Calculated properties

SCAN0 gives C₂₈H₁₂F₄N₄O₂S₂ in P1̄, no. 2 (at a pressure of 3 GPa) a calculated energy band gap of 1.52 eV. LDA gives Zr₂Ta₃Cr in R3̄m, no. 166 (cell parameters taken from Zr₂V₃Cr) a calculated energy band gap of 0.00 eV. PBEsol+DMFT predicts that TiTcNiAl in F4̄3m, no. 216 has a calculated energy band gap of 0.00 eV. DD-r2SCANH gives C₄H₄O₂ in P2₁, no. 4 (at a pressure of 1.5 GPa) a calculated energy band gap of 6.87 eV.